At the ωB97M-V//ωB97X-D3(BJ) level, the gas-phase dissociative electron attachment e⁻ + CFBr2I → CBr2I + F⁻ (remark: not checked against measurements) shows a thermochemical onset at 0 K of 1.09 eV.
According to B2GP-PLYP-D3(BJ)//ωB97X-D3(BJ), the electron-attachment-induced fragmentation of vapor-phase C₂HF₅ into C₂F₅⁻ and neutral H (parent molecule: pentafluoroethane) (remark: not checked against measurements) has a thermochemical onset at 0 K of 2.49 eV.
At the B2GP-PLYP-D3(BJ)//ωB97X-D3(BJ) level, the gas-phase dissociative electron attachment e⁻ + Zn(CH2Ph)Cl → Zn(CH2Ph)⁻ + Cl (remark: not checked against measurements) shows a thermochemical onset at 0 K of 3.18 eV.
At the CCSD(T)//ωB97X-D3(BJ) level, the gas-phase dissociative electron attachment e⁻ + GeH3Me → GeH2Me⁻ + H (remark: not checked against measurements) shows a thermochemical onset at 0 K of 2.22 eV.
At the PBE0-D3(BJ)//ωB97X-D3(BJ) level, the gas-phase electron–BaCl₂ collision process yielding the BaCl⁺ fragment ion, a neutral Cl atom and 2 free electrons (remark: not checked against measurements) shows a thermochemical onset at 0 K of 9.90 eV.
At the CCSD(T)//ωB97X-D3(BJ) level, the gas-phase dissociative ionization e⁻ + PbH4 → PbH3 + H⁺ + 2 e⁻ (remark: not checked against measurements) shows a thermochemical onset at 0 K of 16.45 eV.
According to B2GP-PLYP-D3(BJ)//ωB97X-D3(BJ), the process TaCl₄(OAc)(g) + e⁻ → TaCl₃(OAc)(g) + Cl⁺(g) + 2e⁻ (remark: not checked against measurements) has a thermochemical onset at 0 K of 16.88 eV.
At the B2GP-PLYP-D3(BJ)//ωB97X-D3(BJ) level, the gas-phase dissociative ionization e⁻ + PH(NMe2) → PH + NMe2⁺ + 2 e⁻ (remark: not checked against measurements; a ground state's spin is unsure; the ion is taken intact, though it has a lower isomer) shows a thermochemical onset at 0 K of 11.72 eV.